First-principles data

gas-phase dissociation MoO2Cl(OtBu)⁺ → MoOCl(OtBu)⁺ + O; ωB97M-V//ωB97X-D3(BJ) (remark: not checked against measurements); dissociation energy at 0 K 4.02 eV
F_Si in PtSi(011) (Si termination, depth 3.1 Å), b < a < c setting; BEEF-vdW on rescaled rev-vdW-DF2 geometries (remark: the same calculation in rev-vdW-DF2 missed its lab check on pure metals); substitution energy (F taken from gaseous HF minus ½ H2, Si returned to solid Si) 2.14 eV; segregation energy (from the like site 5.1 Å deep, negative if this site is favored) 0.02 eV